(110)-oriented Zn2MgO3 surface (space group Cmc21, orthorhombic) by r²SCAN → surface energy 1.27 J/m²
(111)-oriented Bi3SbO8 surface (space group P-1, triclinic) by r²SCAN → surface energy 0.84 J/m²
(0001)-oriented Pa2Cr2O11 surface (space group R-3m, rhombohedral), spin-paired calculation by r²SCAN → surface energy 0.04 J/m²
(0001)-oriented Zn3Ge5Re4O6N10 surface (space group R3m, rhombohedral) by GGA-PBEsol (remark: may be polar) → surface energy 1.70 J/m²